Calculated properties

When a neutral Ti vacancy (next to 2 C and 4 O) in Ti4CO5 (P-1) (30-atom cell, from the pure elements) is calculated with PBEsol, the defect formation energy is 4.4 eV.
When neutral antisite Pt on the Y sublattice in YRhPtSi2 (P4/nmm, tetragonal) (40-atom cell, chemical potentials of the pure elements) is calculated with SG4 (remark: doubtful: it includes the strain energy of another functional's geometry), the defect formation energy is 4.0 eV.
We ran HSE06 on neutral antisite Sc on the Au sublattice (next to 3 Au, 12 Ni and 1 Sc) in ScNi8Au3 (R3m, rhombohedral) (36-atom cell, chemical potentials of the pure elements) (remark: doubtful: it includes the strain energy of another functional's geometry) and found that its defect formation energy is -2.5 eV.
We ran r2SCAN on a neutral vacancy on the Pt sublattice (10-fold site) in HfPtAl (P-62c, hexagonal) (36-atom cell, chemical potentials of the pure elements) and found that its defect formation energy is 4.3 eV.
When a neutral vacancy on the O sublattice (next to 3 Ga and 2 Mg) in MgGaAlO4 (C2/m, monoclinic) (42-atom cell, chemical potentials of the pure elements) is calculated with SevenNet-l3i5+D3(BJ) (machine-learned potential), the defect formation energy is 5.4 eV.
When a neutral F vacancy in Rb2OsF6 (P-3m1) (27-atom cell, from the pure elements) is calculated with PBEsol, the defect formation energy is 4.6 eV.
When a neutral Au-on-Ge antisite (site 1 of 2) in Y8AuGe5 (I-4) (28-atom cell, from the pure elements) is calculated with PBEsol, the defect formation energy is 0.9 eV.
When neutral antisite Ge on the C sublattice (site 1 of 3) in GeSi2C3 (Cm, monoclinic) (54-atom cell, chemical potentials of the pure elements) is calculated with HSE06, the defect formation energy is 1.9 eV.
We ran r2SCAN+D3(BJ) on a neutral vacancy on the Mg sublattice in ordered Mg0.25Cd0.75S0.25Te0.75 (R3m, rhombohedral) (32-atom cell, chemical potentials of the pure elements) (remark: doubtful) and found that its defect formation energy is 3.9 eV.
When neutral antisite Co on the Al sublattice (site 1 of 7) in CoAl3 (P-1, triclinic) (in the cobalt-rich limit, using a cell of 32 atoms) is calculated with PET-OMat-S (machine-learned potential), the defect formation energy is 0.3 eV.
We ran r2SCAN on a neutral vacancy on the La sublattice in LaCoSb2 (P4/nmm, tetragonal) (32-atom cell, chemical potentials of the pure elements) and found that its defect formation energy is 4.4 eV.
When a neutral vacancy on the N sublattice (next to 3 Ga and 1 In) in ordered In0.125Ga0.75Al0.125N (F-43m, cubic) (32-atom cell, chemical potentials of the pure elements) is calculated with LDA (remark: doubtful: it includes the strain energy of another functional's geometry), the defect formation energy is 3.0 eV.
We ran BLYP+D3(BJ) on a neutral P vacancy in K2CuP (Cmcm) (32-atom cell, from the pure elements) (remark: doubtful: it includes the strain energy of another functional's geometry) and found that its defect formation energy is 4.2 eV.
We ran MACE-MPA-0 (machine-learned potential) on a neutral P-on-As antisite in Rb2AsP2 (Fmmm) (50-atom cell, from the pure elements) and found that its defect formation energy is -0.2 eV.
We ran AM05 on a neutral vacancy on the Ge sublattice in YbRu2Ge2 (I4/mmm, tetragonal) (25-atom cell, chemical potentials of the pure elements) (remark: doubtful: it includes the strain energy of another functional's geometry) and found that its defect formation energy is 4.0 eV.
We ran r2SCAN on a neutral Ta vacancy (next to 8 Fe) in Ta4CrFe3 (P4/mmm) (32-atom cell, from the pure elements) and found that its defect formation energy is 3.9 eV.
When a neutral vacancy on the Ge sublattice (site 3 of 5) in Sn3Ge5Si4 (Cm, monoclinic) (36-atom cell, chemical potentials of the pure elements) is calculated with vdW-DF3-opt1 (remark: doubtful: it includes the strain energy of another functional's geometry), the defect formation energy is 1.4 eV.
When a neutral vacancy on the Bi sublattice in SrGaBi (Pnma, orthorhombic) (24-atom cell, chemical potentials of the pure elements) is calculated with PBEsol, the defect formation energy is 1.6 eV.
We ran rVV10 on a neutral Cs vacancy (site 1 of 2) in Cs2Sn2O3 (R-3m) (28-atom cell, from the pure elements) (remark: doubtful: it includes the strain energy of another functional's geometry) and found that its defect formation energy is 3.1 eV.
We ran optPBE-vdW on a neutral vacancy on the Te sublattice in Ni2InTe (Pbcm, orthorhombic) (32-atom cell, chemical potentials of the pure elements) (remark: doubtful: it includes the strain energy of another functional's geometry) and found that its defect formation energy is 1.9 eV.
We ran r2SCAN on a neutral Ge vacancy (5-fold site) in Sr2Pd4Ge3Si (P-4m2) (30-atom cell, from the pure elements) and found that its defect formation energy is 1.6 eV.
We ran PBEsol on neutral antisite Sn on the Si sublattice (site 2 of 2) in SnSi2Ge3 (P2_1, monoclinic) (24-atom cell, chemical potentials of the pure elements) and found that its defect formation energy is 0.2 eV.
When a neutral Ge vacancy (site 2 of 2) in ScGeSbTe4 (P1) (28-atom cell, from the pure elements) is calculated with LDA (remark: doubtful: it includes the strain energy of another functional's geometry), the defect formation energy is 0.5 eV.
When a neutral N-on-C antisite (site 2 of 2) in Ti8C4NO3 (R-3m) (32-atom cell, from the pure elements) is calculated with PBEsol, the defect formation energy is -1.8 eV.